{"compound": "one Cu adatom on unsupported graphene with a tri-vacancy", "system": "where it lands", "method": "r²SCAN+rVV10", "q_Bader(Cu) [e]": 0.74, "m_Hirshfeld(Cu) [μ_B]": 0.04, "total magnetisation [μ_B]": 1, "nearest-neighbour Cu–C distance [Å]": 1.82}